Compound & Symmetry & System & Method & Elastic strain energy [meV atom⁻¹] \\
\hline
strontium copper cobalt nitride Sr4CuCoN4 & C2/m & (001)-plane biaxial strain: +1%, cell clamped out of plane & PBEsol & 1.738 \\